Computed values

With PBE, we obtain for BaO (Cmcm) an average volume per atom of 25.0 Å³/atom.
With r²SCAN+rVV10, we obtain for TlPb2Te4 (R-3m, rhombohedral) (nonmagnetic calculation) an average volume per atom of 34.5 Å³/atom.